Simulation summary

At the r²SCAN level, ThCr2Si2-type BaPd2As2 shows a magnetization M of 0.0 μ_B/atom. At the GGA-PBE level, TlAg3Te2 (thallium silver telluride) in C2/m shows a theoretical density of 7.63 g/cm³, a formation energy ΔEcp relative to the most competing phases of -3 meV/atom and a cohesive energy per atom of 2.55 eV atom⁻¹.